[PET-OMAD-S (machine-learned potential)] MgCdSTe (space group P3m1), +3% biaxial strain in the (0001) plane, other dimensions held (remark: without LO-TO splitting): maximum zone-center phonon frequency (no LO-TO splitting) = 315 cm⁻¹
[PBE] YTlSSe (space group R3m): volume per atom = 28.0 A^3/atom